{"compound": "orthorhombic GeZnSSe", "space_group": "No. 38", "method": "rev-vdW-DF2", "formation energy from the elements [eV per atom]": -0.27}
{"compound": "tetragonal Cu₂Sc", "space_group": "No. 139", "method": "GGA-PBE", "formation energy from the elements [eV per atom]": -0.27}